Simulation summary

| Crystal | Symmetry | Functional | Atomic volume [Å3/atom] |
|---|---|---|---|
| N (nitrogen) | Pa-3 | r²SCAN+rVV10 | 20 |
| Fe8Co | I4/mmm | PET-OMat-S (machine-learned potential) | 11 |
| ordered Cd$_{0.5}$Zn$_{0.5}$Se$_{0.25}$Te$_{0.75}$ | Pmm2 | DFT (PBEsol) | 29 |
| Ag2InGaO4 | P-31m | DFT (r2SCAN) | 13 |